Compound, Space group, Theory, Opposite-spin valence band edge below the VBM [eV], Absolute difference between majority- and minority-spin CBM energies [eV]
K4AuO4, I4/m, r²SCAN, 0.18, 2.74
gadolinium gallium borate, R32, r²SCAN, 0.00, 1.18
Rb3Ba2US6, C2/m, r²SCAN+rVV10, 0.56, 0.48
EuGeBr4, C2, r²SCAN+rVV10, 2.62, 0.01
C14H20N2NiO8S2, P-1, r²SCAN+rVV10, 0.28, 0.01
K5Ti2F12, P1, r²SCAN+U, 4.60, 0.01
Ca2Mn3O8, C2/m, r²SCAN+U, 0.33, 0.67
BaWF6, C2/m, r²SCAN+U, 3.54, 1.01